2H-tungsten disulphide in P63/mmc, O in an interstitial position, under the most favorable growth conditions for the defect; r2SCAN+rVV10 with HSE06 band edges (remark: further charges may be stable); formation energy with Fermi level at valence band top (charge 0): 2.05 eV